First-principles data

Crystal & Space group & Case & expt. & Theory & Remark & Result \\
\hline
GeBi$_{2}$SeTe$_{3}$ & - & isolated sheet & - & rev-vdW-DF2 & doubtful & electron affinity 5.39 eV \\
cubic STO & Pm$\bar{3}$m, No. 221 & - & - & DFT (PBE) & doubtful & hole mass (harmonic mean over directions) 1.177 m_e \\
monoclinic Al$_{2}$GaBSb$_{4}$ & Pm, No. 6 & - & - & MACE-MPA-0+D3(BJ) (machine-learned potential) & - & shear modulus (Hill average) 26.99 GPa; Young's modulus (Hill average) 71.49 GPa; Poisson's ratio (Hill average) 0.324; Vickers hardness (empirical estimate) 4.076 GPa; longitudinal speed of sound in a polycrystal 4.572 km/s; transverse speed of sound in a polycrystal 2.332 km/s \\
rocksalt tin arsenide & Fm$\bar{3}$m, No. 225 & - & - & PET-MAD-S 1.6 (machine-learned potential) & - & shear modulus (Hill average) 36.10 GPa; Young's modulus (Hill average) 92.19 GPa; elastic constant C11 138.9 GPa; elastic constant C12 33.74 GPa; elastic constant C44 27.95 GPa \\
monoclinic Ru$_{2}$NbZrSi$_{2}$ & Pm, No. 6 & at p = 2 GPa & - & vdW-DF-C09 & - & density of states within about 0.4 eV of the Fermi level 0.620 states/eV per atom \\
monoclinic Sn$_{3}$SeTe$_{2}$ & C2/m, No. 12 & -1.6% axial strain in the [010] direction & - & DFT (r2SCAN) & - & volume 30.4 Å³ per atom \\
GaInS$_{2}$ & - & isolated sheet, biaxially strained in plane by -1% & - & RPBE & doubtful & ionization potential 6.37 eV \\
tetragonal Ga$_{5}$AsSb$_{4}$ & P4/mmm, No. 123 & - & - & PET-OMAD-S (machine-learned potential) & - & energy of formation 0.12 eV per atom \\
hexagonal B$_{2}$NP & P$\bar{6}$m2, No. 187 & - & - & rev-vdW-DF2 & without LO-TO splitting & top optical phonon 1335 cm⁻¹ \\
α-silicon nitride & P31c, No. 159 & -1.5% axial strain in the [0001] direction & Si3N4 (amorphous): electron mass = 0.5 m_e (film, approximate value) & GLLB-SC & - & mean electron mass 0.42 electron masses \\
α-bismuth(III) selenide & - & - & - & PBE+D3(BJ) & - & elastic constant C33 45.71 GPa; elastic constant C44 28.63 GPa; Poisson's ratio (Hill average) 0.244 \\
trigonal calcium phosphide (Ca$_{3}$P$_{2}$) & P$\bar{3}$m1, No. 164 & +2% strain along [11$\bar{2}$0], no Poisson relaxation & - & GW (G0W0@PBE) & - & calculated smallest direct gap 2.581 eV \\
trigonal GeC$_{5}$ & P3m1, No. 156 & - & - & GW (G0W0@PBE) & - & calculated smallest direct gap 3.637 eV \\
orthorhombic ReW$_{2}$O$_{9}$ & Cmmm, No. 65 & +1.5% axial strain in the [100] direction & - & PET-OMAD-S (machine-learned potential) & - & energy relative to the unstrained cell 2.083 meV/atom; uniaxial stress, positive in tension 3.300 GPa \\
tetragonal VTiO$_{4}$ & I$\bar{4}$m2, No. 119 & +1% strain along [001], no Poisson relaxation & - & DFT (PBE) & - & net moment 0.17 μB per atom \\
Sn3Ge6Si & R3m & +1% biaxial strain in the (0001) plane & - & DFT (LDA) & - & volume 26.2 Å³ per atom \\
rhombohedral CsIF$_{2}$ & R$\bar{3}$m, No. 166 & - & - & PBE+D3(BJ) & - & mean electron mass 1.07 electron masses \\
hexagonal Y$_{2}$Sr$_{2}$CP$_{2}$ & P$\bar{6}$m2, No. 187 & +1.5% axial strain in the [1$\bar{1}$00] direction & - & PET-MAD-S 1.6 (machine-learned potential) & - & energy relative to the unstrained cell 1.336 meV/atom; uniaxial stress, positive in tension 1.047 GPa \\
orthorhombic NbTaLi$_{2}$S$_{6}$ & Pmc2$_{1}$, No. 26 & - & - & rev-vdW-DF2 & - & volume 19.8 Å³ per atom \\
tetragonal LiInO & P4/mmm, No. 123 & - & - & MACE-MPA-0 (machine-learned potential) & - & shear modulus (Hill average) 31.23 GPa; Young's modulus (Hill average) 81.81 GPa; highest zone-centre vibration of the computed cell 362.2 cm⁻¹ \\
orthorhombic SnTi$_{3}$O$_{8}$ & Immm, No. 71 & - & - & DFT (r2SCAN) & - & mean electronic relative permittivity 6.092; long-wavelength refractive index (mean over directions) 2.468 \\
trigonal MoW$_{2}$ & P$\bar{3}$m1, No. 164 & - & - & EAM (force field) & - & volume 15.9 Å³ per atom \\
Co7PtPd6 & P4/mmm & - & - & DFT (PBE) & - & net moment 1.12 μB per atom \\
pseudobrookite magnesium dititanate & - & biaxially strained by +1% in the (001) plane & unstrained MgTi2O5 (Cmcm): band gap = 3.6 eV (298 K) & DFT (PBE) & - & calculated band gap 2.71 eV \\